First-principles data

Calculations on the reaction O-H* + butanal → O-(butanal·H)* on methylated amorphous SiO2 with 2.8 Si-CH3/nm² and 1.4 OH/nm² (model of SiOCH) (A = 1.45 nm² per cell) with r2SCAN+rVV10 (remark: one patch of a glass that a learned potential made; the slab may have a lower form) yield a d_TS(H–O) of the bond formed in the reaction of 1.01 Å, a d_TS(C–O) of the bond formed in the reaction of 2.22 Å, a d_TS(O–H) of the bond cleaved in the reaction of 1.73 Å, a lower bound on the magnitude of the imaginary vibrational frequency at the transition state of 365 cm^-1 and a zero-point correction to the activation energy measured from the separated reactants of 0.07 eV.